With harmonic transition-state theory on r2SCAN+rVV10//rev-vdW-DF2, we obtain for the reaction Ta(N(CH3)2)2(NH)* → Ta(N(CH3)2)2* + NH* on N-terminated ε-TaN(10-11) (remark: the same calculation in rev-vdW-DF2 missed its lab check on barriers; the saddle has no imaginary mode on a rigid slab; the barrier may be too low, as DFT didn't follow the whole path) a log10 of the forward rate constant in s⁻¹ at 200 °C of -1.4, a log10 of the forward rate constant in s⁻¹ at 300 °C of 1.1, a log10 of the forward rate constant in s⁻¹ at 400 °C of 2.9 and a base-10 logarithm of the per-site reverse rate constant in s⁻¹ at 300 °C and unit coverages of 5.6. Calculations on butyl(dimethylamino)dimethylsilane adsorbed on clean Ru(0001) (1.01 nm² supercell, gas pressure 10 Pa) with transition-state theory on rev-vdW-DF2//r2SCAN+rVV10 (remark: this method missed its lab check on desorption; crowded by its periodic images) yield a lg θ$_{eq}$ for molecular adsorption at 250 °C, with no reactions considered of -2.5. With r2SCAN-D4//ωB97X-D3(BJ), we obtain for gaseous ZnMe2(NCMe) (name: (acetonitrile)dimethylzinc) (remark: not checked against measurements; the ion is at best metastable) a first VDE of the corresponding monoanion of 1.47 eV. Calculations on a gallium–phosphorus divacancy ($\mathrm{V_{Ga}}$–$\mathrm{V_{P}}$) in 3C-GaP (charge +1, spin 1/2, about Cs symmetry, nucleus: Ga with 4 P at 2.31 to 2.41 Å, 4.48 Å from the atom with the most spin, mean of 2 alike) with PBEsol on HSE06 geometries yield a N↑ − N↓ in the atom's Voronoi cell of 0.000 electrons.